## FeGa2 (Fm-3m)
r2SCAN results
remark: not the ground state; doubtful
DOS within ~0.4 eV of EF: 0.956 states/eV per atom
GH: 45.18 GPa
VRH-averaged elastic modulus E: 121.3 GPa
maximum zone-centre vibrational frequency of the computational cell: 264.9 1/cm
polycrystalline Poisson's ratio ν (Hill average): 0.342
longitudinal sound speed in the polycrystalline material: 5.089 km/s

## tetragonal Cu1 In1 Sn2 (P4/mmm)
r2SCAN results
ΔHf: 0.31 eV/atom